Al₃PAs₂ (Cmc2₁, #36), (100) slab, 11.9 Å slab by r²SCAN -> surface energy per unit area 0.81 J/m^2
Pt3Au2Cu4 (C2/m), (100) surface, 4.0 Å film by PET-MAD-S 1.6 (machine-learned potential) -> surface energy per unit area 1.74 J/m^2
TaNb₂Ge₂ (P4/mbm, #127), (101) slab, 9.4 Å slab by PET-MAD-S 1.6 (machine-learned potential) -> surface energy per unit area 2.02 J/m^2
La2LuScO6 (P-6m2), (11-20) surface, 3.8 Å film by HSE06 -> surface energy per unit area 0.92 J/m^2
MgCdS₂ (P4̄m2, #115), (100) slab, 18.3 Å slab by MACE-MPA-0 (machine-learned potential) -> surface energy per unit area 0.44 J/m^2
TiNi₈ (I4/mmm, #139), (110) slab, 15.8 Å slab by GGA-PBEsol -> surface energy per unit area 2.61 J/m^2
SrSc₄Zn₅ (P4/mmm, #123), (110) slab, 9.6 Å slab by r²SCAN -> surface energy per unit area 1.12 J/m^2
Rh₈Sn (I4/mmm, #139), (001) slab, 5.8 Å slab by HSE06 (remark: doubtful: it includes the strain energy of another functional's geometry) -> surface energy per unit area 2.29 J/m^2
AlNbC2 (R-3m), (11-20) surface, 9.3 Å film by r²SCAN -> surface energy per unit area 2.81 J/m^2
BaYNO (Pca2₁, #29), (010) slab, 8.4 Å slab by GGA-PBEsol -> surface energy per unit area 0.36 J/m^2
MgCuInTe₃ (Cm, #8), (010) slab, 4.4 Å slab by LDA (remark: doubtful: it includes the strain energy of another functional's geometry) -> surface energy per unit area 0.37 J/m^2
MnAlSi (P4/nmm, #129), (001) slab, 22.8 Å slab by r²SCAN (remark: doubtful) -> surface energy per unit area 1.66 J/m^2